DFT results

Calculations on Hf2TiSnS8 (Cm) with DFT-r2SCAN yield an electron band mass of 0.56 mₑ.
Calculations on the V_C× defect (next to 6 Hf) in monoclinic Hf₄ZrC₅ (#12) (30-atom cell) with DFT-r2SCAN yield a density of states N(E) averaged over approximately E_F ± 0.4 eV of 0.149 states/eV per atom.